| crystal | symmetry | case | theory | remark | result |
|---|---|---|---|---|---|
| RbCu9HgMnSb4S13 | C2, #5 | - | HSE06 | - | E_f -0.40 eV per atom |
| Ba2Pb2ZnO7 (barium lead zinc oxide) | P-421m, #113 | - | r2SCAN | - | V/N 18.8 A^3/atom |
| Tl4Y7UCl28 (thallium yttrium uranium chloride) | P1, #1 | neutral chlorine vacancy defect, Cl-rich | r2SCAN+rVV10 | - | E_f 4.34 eV |
| Hf2InB2 (hafnium indium boride) | P-6m2, #187 | - | r2SCAN | - | V/N 14.7 A^3/atom |
| NaWO3 (sodium tungsten oxide) | Im-3, #204 | (100) surface | r2SCAN | - | specific surface energy 1.21 J/m^2 |
| Mg3Zn5Pt4O16 (magnesium zinc platinum oxide) | Cmm2, #35 | (001) surface | r2SCAN | may be polar | specific surface energy 1.63 J/m^2 |
| TiSi5N8 | P-6 | - | r2SCAN | - | net spin moment 0.00 Bohr magnetons per atom |
| PtBi2 | I4/mmm | (107) surface | r2SCAN+rVV10 | - | specific surface energy 0.43 J/m^2 |
| MgGa2GeP4 | I-42m | - | r2SCAN | - | bulk modulus B 79 GPa |
| NaSr4SiS4 | Ccce, #68 | - | r2SCAN | - | V/N 26.9 A^3/atom |
| AlTiGeO4(AsO4) | P31, #144 | - | HSE06 | - | E_f -2.22 eV per atom |
| Mg3Be4Te7 (magnesium beryllium telluride) | C2, #5 | - | r2SCAN+rVV10 | - | modulus of rigidity (G) 25 GPa; elastic modulus (E) 63 GPa |
| HgW2Se2S2 | P63/mmc, #194 | - | r2SCAN | - | bulk modulus B 38 GPa |
| LaFe3Pt2 intermetallic | P6/mmm, #191 | (21-30) surface | r2SCAN | - | work function φ 3.36 eV |
| Y24UMo3O48 (yttrium uranium molybdenum oxide) | R-3, #148 | - | r2SCAN | - | E_f -3.63 eV per atom |
| Be2Ta3N4 | P63/mmc | - | r2SCAN | - | net spin moment 0.00 Bohr magnetons per atom |
| NH4Rb4Mn2Cl9 | I-4m2, #119 | - | r2SCAN+rVV10 | - | E_f -1.64 eV per atom |
| Cd16Ge16N31H | P1, #1 | - | r2SCANh | - | E_f -0.07 eV per atom |
| BaMgI4 | I41/a | (121) surface | r2SCAN+rVV10 | - | specific surface energy 0.27 J/m^2 |
| Tl2Ta3HS6 | P63/mcm | - | r2SCAN+rVV10 | - | V/N 19.9 A^3/atom |
| Na2TaAs2 (sodium tantalum arsenide) | Ibam, #72 | - | PBEsol | the magnetic order is undecided | net spin moment 0.00 Bohr magnetons per atom |
| ZnP6ON10 | C2/m, #12 | interstitial hydrogen atom | the study of a defect in DD-RSH-CAM (with r2SCAN+rVV10's lattice and size correction) | - | EC − ED of interstitial hydrogen (DD-RSH-CAM) 2.27 eV; DD-RSH-CAM acceptor transition level of the defect relative to the valence band maximum 4.08 eV; depth of the deepest CTL from the closest band edge (DD-RSH-CAM functional) 2.27 eV; DD-RSH-CAM defect formation energy of the +1 hydrogen interstitial at the valence band edge (relative to gaseous H2) -2.54 eV |
| Pt5Cu3P2 | I4/mmm | - | r2SCAN | - | E_f -0.23 eV per atom |
| Sc11W5O32 | P2 | - | r2SCAN+U | - | D_calc 5.74 g/cm^3; decomposition energy ΔEd (compound minus competing phases) 24 meV/atom |
| Ti3V8CrB4C8 | Amm2, #38 | - | r2SCAN | - | D_calc 5.52 g/cm^3; cohesive energy 6.55 eV per atom; D(EF) 0.475 per eV per atom |
| La2Ru3Ge3 | P4/nmm | - | r2SCAN | - | D_calc 8.27 g/cm^3; cohesive energy 5.54 eV per atom; D(EF) 0.48 per eV per atom |
| Sc6V26C27 (scandium vanadium carbide) | Pm-3m, #221 | - | r2SCAN | - | modulus of rigidity (G) 167 GPa; elastic modulus (E) 407 GPa |
| LiTi6Nb12C15S6 | P-31m, #162 | - | r2SCAN | - | E_f -0.92 eV per atom |
| PaPt3 | P63/mmc | (0001) surface, slab: large | the study of adsorption in BEEF-vdW (on RPBE's structures) | - | σ_BEEF-vdW(ΔE_ads(C)) 0.49 eV; σ_BEEF-vdW(ΔE_ads(O)) 0.21 eV; BEEF-vdW ensemble standard deviation of E_ads(C) − E_ads(O) 0.54 eV |
| PtGe2O6 | P42/mnm, #136 | (110) surface | r2SCAN | - | specific surface energy 1.33 J/m^2 |
| Ba3CuScZrO7 | P4/nmm, #129 | - | r2SCAN | - | modulus of rigidity (G) 45 GPa; elastic modulus (E) 120 GPa |
| FeRhSn intermetallic | F-43m, #216 | - | r2SCAN | - | D_calc 8.44 g/cm^3; decomposition energy ΔEd (compound minus competing phases) 178 meV/atom; cohesive energy 4.60 eV per atom; D(EF) 0.30 per eV per atom |